DFT results

Crystal  System  Functional  Remark  Result
aqueous cleavage of the Si-F bond of Si(OSiH3)(OH)2-F (a cluster model of fluorinated SiO2) by acid hydrolysis with H3O⁺  3 further explicit waters, etchant at 1 mol/L, associative path  r2SCAN-D4/SMD//B3LYP-D4  this method missed its lab check; probably too high, as the hydronium must stay beside the bond  ΔG(separated reactants → reactant complex) at 25 °C 27.0 kJ/mol; free energy of the Si–O bond-forming transition state TS1 relative to the isolated reactants at 25 °C 64.4 kJ/mol; G(first intermediate, adduct) − G(separated reactants) at 25 °C 58.8 kJ/mol; TS2 free energy referenced to the free reactants (H-transfer step, T = 25 °C) 73.7 kJ/mol; second-intermediate free energy referenced to the free reactants (adduct, 25 °C) 70.6 kJ/mol; free energy of the third transition state (Si-F bond breaking with hydrogen transfer) with respect to the isolated reactants at 25 °C 92.9 kJ/mol
SiGe cluster model SiH(GeH3)F-H undergoing Si-H oxidation by H2O2 in water  3 further explicit waters, etchant at 1 mol/L, multistep oxidation  ωB97M-V/SMD//B3LYP-D4  this method missed its lab check  ΔG(separated reactants → reactant complex) at 25 °C 22.5 kJ/mol; Gibbs free energy of the intermediate (adduct) relative to the separated reactants at 25 °C 40.0 kJ/mol; relative Gibbs energy of TS2 at 25 °C (forming H–O, breaking Si–H and O–O, separated reactants = 0) 104.2 kJ/mol; Gibbs free energy of the product complex relative to the separated reactants at 25 °C -424.6 kJ/mol
aqueous cleavage of the Al-O bond of [C2H8AlO8]⁺ (SMILES O=C1[O][Al+:1](<-[OH2])(<-[OH2])(<-[OH2])(<-[OH2:2])[O]C1=O, between its mapped atoms) by water  3 further explicit waters, in pure water, water exchange  PBE0-D3(BJ)/SMD//B3LYP-D4  this method missed its lab check  ΔG(separated reactants → reactant complex) at 25 °C -23.6 kJ/mol; ΔGTS relative to the free reactants for Al–O bond scission at 25 °C 8.7 kJ/mol; Gibbs free energy of the product complex relative to the separated reactants at 25 °C -27.5 kJ/mol
joint attack of aqueous HF and H3O⁺ on cluster-modeled low-k organosilicate (Si(OSiH3)3-CH3) with Si-C bond rupture  3 further explicit waters, etchant at 1 mol/L, its parts already together, associative path  ωB97M-V/C-PCM//B3LYP-D4  this method missed its lab check  ΔG(separated reactants → reactant complex) at 25 °C 40.4 kJ/mol; G(TS1) − G(separated reactants) for Si–F bond formation with H transfer at 25 °C 108.3 kJ/mol; Gibbs free energy of the intermediate (adduct) relative to the separated reactants at 25 °C 92.3 kJ/mol; G(TS2) − ΣG(isolated reactants) for Si–C bond breaking with H transfer at 25 °C 183.7 kJ/mol; Gibbs free energy of the product complex relative to the separated reactants at 25 °C -76.6 kJ/mol
Ge-Si bond oxidation in an aqueous medium with HO2⁻ as the oxidant (SiGe represented by a Ge(SiH3)2(OH)-SiH3 cluster)  3 further explicit waters, etchant at 1 mol/L, multistep oxidation  ωB97M-V/SMD//B3LYP-D4  this method missed its lab check  ΔG(separated reactants → reactant complex) at 25 °C 11.1 kJ/mol; free energy of the Si–O bond-forming transition state TS1 relative to the isolated reactants at 25 °C 26.6 kJ/mol; relative Gibbs free energy of Int1 (bond unbroken, 25 °C, separated reactants = 0) 5.0 kJ/mol; ΔG of TS2 vs. separated reactants (Ge–Si cleavage, 25 °C) 19.4 kJ/mol; ΔG of IM2 relative to isolated reactants at 25 °C (bond broken, vacated site empty) -10.0 kJ/mol; Gibbs energy of the third transition state relative to the separated reactants (Ge-O forms and O-O breaks, 25 °C) 30.5 kJ/mol
HF-mediated Si–Ge bond scission in the SiGe model cluster SiH(GeH3)2-GeH3 in water  3 further explicit waters, etchant at 1 mol/L, associative path  ωB97M-V/SMD//B3LYP-D4  this method missed its lab check  ΔG(separated reactants → reactant complex) at 25 °C 28.8 kJ/mol; G(first intermediate, adduct) − G(separated reactants) at 25 °C 82.8 kJ/mol; Gibbs free energy of TS2 (Si–Ge bond cleavage with H transfer) relative to the separated reactants at 25 °C 105.8 kJ/mol; relative Gibbs energy ΔG of INT2 (bond cleaved, incoming group bound to the central atom, 25 °C, separated reactants as zero) 97.0 kJ/mol; Gibbs free energy of the product complex relative to the separated reactants at 25 °C -32.8 kJ/mol
the aqueous cleavage of the Si-N bond of Si(OH)3-N(SiH3)2 (a cluster model of silicon nitride) by NH3  3 further explicit waters, etchant at 1 mol/L, associative path  ωB97M-V/C-PCM//B3LYP-D4  this method missed its lab check  ΔG(separated reactants → reactant complex) at 25 °C 22.7 kJ/mol; free energy of the Si–N bond-forming transition state TS1 relative to the isolated reactants at 25 °C 113.8 kJ/mol; Gibbs free energy of the intermediate (adduct) relative to the separated reactants at 25 °C 98.0 kJ/mol; Gibbs free energy of the product complex relative to the separated reactants at 25 °C 25.0 kJ/mol
attack of HF in water that breaks the Ge-Ge bond of GeH(GeH3)(SiH3)-GeH3 (a model cluster for SiGe)  3 further explicit waters, etchant at 1 mol/L, direct path with no adduct  r2SCAN-D4/SMD//B3LYP-D4  this method missed its lab check  ΔG(separated reactants → reactant complex) at 25 °C 26.5 kJ/mol; free-energy barrier from the separated reactants for Ge–F bond formation and Ge–Ge bond cleavage with 4 hydrogen transfers at 25 °C 162.1 kJ/mol; Gibbs free energy of the product complex relative to the separated reactants at 25 °C 48.2 kJ/mol